Calculated properties

Within r2SCAN+rVV10, the reaction Y-O-H* + Ti(OMe)4 → Y-O-Ti(OMe)3* + MeOH (next cycle's ligand exchange; following O-H* + YCp3 → O-Y(C5H5)2* + CpH and then O-Y(C5H5)2* + H2O → O-Y(C5H5)(OH)* + CpH and then O-Y(C5H5)(OH)* + H2O → O-Y(OH)2* + CpH; the grafted Y is bonded to three O and one OH of the surface) on α-cristobalite SiO<sub>2</sub>(101) surface with 4.9 single silanol groups/nm² (cell area 1.63 nm²) (remark: a surface group had already gained or lost an atom, unlike in the equation; the reference surface relaxed to a lower form; the starting fragment isn't quite the equation's) is found to have a calculated gap between the highest occupied and lowest unoccupied levels of the unreacted thin slab (surface states included) of 5.53 eV, a calculated thin-slab band gap with surface states for the activated complex of 4.65 eV and a calculated post-reaction bandgap of the thin slab with surface states included and any volatile product desorbed of 4.97 eV.